Simulation summary

Crystal; Case; Theory; Remark; Transition-state energy relative to the gas-phase reactant [eV]
the reaction Ru(C6H6)(chd)* → Ru(cyclo[CCHCHCHCHCH])(chd)* + H* on Al-terminated RuAl(100) precovered with 1.2 chd per nm²; 1.61 nm² cell, chd: 1,3-cyclohexadiene; rev-vdW-DF2; "this method missed its lab check on clean surfaces' barriers; the barrier may be too low, as DFT didn't follow the whole path; any barrier to entering the layer is left out"; -0.09
SiH3OC(CH3)(CHC(CH3)(O))* → SiH3* + acac* on Rh(100); acac: acetylacetonate; optB88-vdW//rev-vdW-DF2; "the same calculation in rev-vdW-DF2 missed its lab check; it probably has a faster way to split; only an estimate, as no saddle converged; a reactant or product has no intact minimum"; -1.13
reaction Ru(CH2CHCHCH2)(PhEt)* → Ru(CH2CHCHCH)(PhEt)* + H* on Ru(10-15) precovered with 11.8 H per nm²; 1.69 nm² cell, PhEt: ethylbenzene; rev-vdW-DF2; "this method missed its lab check on clean surfaces' barriers; the barrier may be too low, as DFT didn't follow the whole path"; -2.40
the reaction Mo((CH3)3CN)2(N(CH3)2)2* → Mo((CH3)3CN)(N(CH3)2)2* + (CH3)3CN* on Si-terminated tetragonal MoSi2(112) precovered with 19.4 Mo per nm²; 1.65 nm² cell; r2SCAN+rVV10//rev-vdW-DF2; "the same calculation in rev-vdW-DF2 missed its lab check on clean surfaces' barriers; only an estimate, as no saddle converged"; -6.56
reaction Ni(CH2CHCH2)(Cp)* → Ni(Cp)* + CH2CHCH2* on Al/Ni-terminated NiAl(110) precovered with 22.4 Ni per nm²; in-plane cell area 0.94 nm²; r2SCAN+rVV10//rev-vdW-DF2; "the same calculation in rev-vdW-DF2 missed its lab check on clean surfaces' barriers; the surface itself rearranges; may include the slab's own magnetism; the layer rearranges into a higher form than its reference, and a lower one may exist; only an estimate, as no saddle converged"; -3.16
reaction Ni(iPr-dad)2* → Ni(CH3CH(CH3)NCHCHNC(CH3)CH3)(iPr-dad)* + H* on Ni/Si-terminated NiSi(111) precovered with 3.9 I per nm²; 1.54 nm² cell, iPr-dad: 1,4-diisopropyl-1,4-diazabutadiene; rev-vdW-DF2; "this method missed its lab check on clean surfaces' barriers; any barrier to entering the layer is left out"; -0.62
decomposition of adsorbed SiH(CH3)3 to adsorbed SiH(CH3)2 and adsorbed CH3 on Ir(111) with 11.6 preadsorbed F atoms per nm²; in-plane cell area 1.03 nm²; r2SCAN+rVV10//rev-vdW-DF2; "the same calculation in rev-vdW-DF2 missed its lab check on clean surfaces' barriers; any barrier to entering the layer is left out; only an estimate, as no saddle converged"; -2.16
formation of CH3O* and H* from CH3OH* on the Mo(321) slab with Cp preadsorbed at a surface density of 2.4 nm⁻²; in-plane cell area 1.67 nm²; optB88-vdW//rev-vdW-DF2; "the same calculation in rev-vdW-DF2 missed its lab check on clean surfaces' barriers; the layer has a lower arrangement that the search missed; any barrier to entering the layer is left out"; -0.41